Simulation summary

When Hg$_{4}$SnS$_{4}$Te in R3m is calculated with MACE-MPA-0 (machine-learned potential), the heat of formation is -0.1 eV/atom.

We ran PET-OMat-S (machine-learned potential) on TiV$_{3}$Mn$_{8}$ in P-4m2 and found that its V/N is 12 Å^3/atom.

We ran DFT-PBEsol on MgSbTe$_{2}$I in C2/m and found that its heat of formation is -0.6 eV/atom.

We ran HSE06+D3(BJ) on Pb$_{4}$H$_{6}$Cl$_{10}$Si$_{4}$ in P-1 and found that its electron effective mass m* is 0.91 m_0.